Compound	System	Theory	Remark	Enthalpy (energy) relative to the AbbA BccB stacking [meV per unit cell]
R-type GaSe bilayer shifted halfway from AbbA BccB to AbbA CaaC stacking	under a normal load of 1 GPa, stacking sequence read from the bottom, uppercase = anion	HSE06-D3(BJ) on r²SCAN+rVV10 geometries	not checked against measurements; sensitive to the layer spacing, which this method didn't relax	29.32